DFT results

the gas-phase dissociation GaF2(OH)⁻ → GaF2⁻ + OH by ωB97M-V//ωB97X-D3(BJ) (remark: not checked against measurements) => reaction energy for dissociation at 0 K 2.63 eV
hexagonal Ru (space group No. 194), Ru-site S at the energy barrier top for 1/3[-12-10] shear on (10-10) by DFT (r2SCAN) => net atomic charge of S from Bader analysis, site nearest the fault plane -0.58 e, nearest-neighbour distance of S at the site closest to the fault plane 2.445 angstrom, net atomic charge of S from Bader analysis, far from the fault -0.56 e, shortest interatomic distance to S at a site far from the fault 2.358 angstrom, relaxation volume far from the fault 1.5 Å3
a-InGaO (In:Ga = 1:2), O atom (bonded to 2 In and 2 Ga; 2.73 Å from the defect) at an O vacancy holding two H (charge 0; as two H on metals; the missing O was bonded to 4 Ga; nearest metals Ga at 1.6 Å, Ga at 2.1 Å, Ga at 2.3 Å, Ga at 2.3 Å and Ga at 3.2 Å) by DFT (r2SCAN) (remark: not checked against measurements; a learned potential made the glass; with the core hole its sign may differ) => initial-state chemical shift of the O 1s binding energy from its mean in the defect-free film -0.14 eV, O 1s binding energy shift in the initial-state approximation, relative to the same atom without the defect -0.01 eV
free-standing 1T-ZrS2 monolayer with W at the Zr site by rev-vdW-DF2 (remark: such values missed their lab check) => (1+/2+) thermodynamic transition level above the valence band edge 0.20 eV, (1+/2+) thermodynamic transition level below the conduction band edge 0.94 eV, position of the +2/+1 defect transition level relative to E_vac -6.40 eV, (0/1+) thermodynamic transition level above the valence band edge 0.57 eV, (0/1+) thermodynamic transition level below the conduction band edge 0.57 eV, position of the +1/0 defect transition level relative to E_vac -6.02 eV